Computed values

[r2SCAN ΔSCF on r2SCAN+rVV10 geometries] (0001) face of wurtzite-structure ZnO after hydroxylation, carrying 5.6 OH bridges per nm², surface Zn atom (bonded to 4 O; 1.3 Å below the adsorbate-free surface's top heavy atom; one of 2 alike) beside the adsorbed product of the step O-H* + InCp → O-In* + CpH, adsorbed at a surface density of 0.92 × 10¹⁴ per cm² (remark: its lab check passed, but had no case like this; the slab has an unscreened polarization field; the slab's own field lowers the top's lines by roughly 0.2 eV against the substrate's; its calibration, in a metal, may not carry over; the product may have lower forms): Zn 2p3/2 binding energy (referenced to the vacuum level of the adsorbate-free surface, calibrated to one measured line) = 1024.43 eV